{"compound": "an O vacancy near the interface of amorphous La2O3 on amorphous SiO2", "system": "5.8 Å into the amorphous La2O3 from interface 2, at a site bonded to 3 La", "method": "r²SCAN", "remark": "one site in one model; shallow levels aren't counted; a lower structure may be missing", "equilibrium charge state for E_F = E_VBM of a-La₂O₃ [e]": 2, "defect charge state with the Fermi level at the conduction band edge of amorphous La₂O₃ [e]": 1}